Calculated properties

Interstitial Ba in Ba2Zr7O16 (space group R-3) (in the growth that favours it most) was studied in r2SCAN with HSE06 band edges (remark: further charges may be stable), where its formation energy with Fermi level at valence band top (charge +2) equals -1.77 eV and its formation energy with Fermi level at valence band top (charge +1) equals 2.32 eV.
Within r2SCAN with HSE06 band edges, a substitutional vanadium impurity at the zinc site in Zn₂BeO₃ (space group Imm2, no. 44) (remark: further charges may be stable) is found to have a transition level above valence band (+3/+2) of 1.21 eV.
CrGeIrO6 (space group P42nm) was studied in r2SCAN+U, where its field gradient Vzz (Ir) equals 24.2 ×10²¹ V/m², its field gradient's asymmetry (Ir) equals 0.20, its quadrupole coupling size (Ir) equals 478 MHz and its highest NQR line (Ir) equals 241 MHz.
SrIr (space group Cmcm, no. 63) was studied in r2SCAN, where its field gradient Vzz (Ir) equals -4.27 ×10²¹ V/m² and its field gradient's asymmetry (Ir) equals 0.94.
a film of TaGe₂ on H-terminated diamond (100) was studied in r2SCAN, where its interface energy equals 1.58 J/m².
ZrNiAuAl (space group P6̄m2, no. 187) was studied in r2SCAN, where its field gradient Vzz (Au) equals -0.02 ×10²¹ V/m².
MnAl₃ (space group Pmmn, no. 59) was studied in r2SCAN + SOC, where its orbital moments (spins along b, Mn) equals 0.016 μB and its orbital moments (spins along c, Mn) equals 0.017 μB.
Within HSE06, a substitutional germanium impurity at the phosphorus site (GeP) in B₆P (boron subphosphide) (space group R3̄m, no. 166) is found to have a transition level above valence band (0/-1) of 0.66 eV and a transition level below conduction band (0/-1) of 2.55 eV.
RhIrAl2 (space group P4/mmm) was studied in r2SCAN, where its field gradient Vzz (Ir) equals -2.01 ×10²¹ V/m², its field gradient's asymmetry (Ir) equals 0.00, its quadrupole coupling size (Ir) equals 39.6 MHz and its highest NQR line (Ir) equals 19.8 MHz.
Within HSE06 + SOC, conduction electrons in TiRhAs (space group F4̄3m, no. 216) is found to have a Seebeck coefficient at 600 K (doping 1e+18 per cm³) of -767 μV/K, a Seebeck coefficient at 600 K (doping 1e+19 per cm³) of -569 μV/K, a Seebeck coefficient at 600 K (doping 1e+20 per cm³) of -378 μV/K and a Seebeck coefficient at 600 K (doping 1e+21 per cm³) of -222 μV/K.
A substitutional manganese impurity at the hafnium site (MnHf) in Hf₃ZrO₈ (space group P1̄, no. 2) (atomic position 2i: 0.22, 0.21, 0.98) was studied in r2SCAN with HSE06 band edges (remark: further charges may be stable), where its transition level above valence band (-1/-2) equals 3.10 eV and its transition level below conduction band (-1/-2) equals 2.42 eV.
TiNiRhAu (space group Pmmm) was studied in r2SCAN, where its field gradient Vzz (Au) equals 10.8 ×10²¹ V/m² and its field gradient's asymmetry (Au) equals 0.23.
Within r2SCAN with HSE06 band edges, a barium antisite on the indium site (BaIn) in BaInGaF₆ (space group P3m1, no. 156) (at the chemical potential limit most favorable to the defect) is found to have a formation energy with Fermi level in mid gap of 0.63 eV.
Within r2SCAN with HSE06 band edges, O on N's site in ScGa3N4 (space group Cm) (site 2a at 0.56 0 0.24, in the growth that favours it most) (remark: further charges may be stable) is found to have a formation energy with Fermi level in mid gap of -0.34 eV.
Within r2SCAN, SrAuAl₂ (space group Cmcm, no. 63) is found to have a field gradient Vzz (Au) of 18.6 ×10²¹ V/m², a field gradient's asymmetry (Au) of 0.78, a quadrupole coupling size (Au) of 246 MHz and a highest NQR line (Au) of 135 MHz.
Ia3̄ Y₂O₃ (110) on top of Fm3̄m PbS (110) was studied in r2SCAN+rVV10 with HSE06 band edges (remark: this method missed its lab check), where its conduction offset (film less substrate) equals 3.04 eV.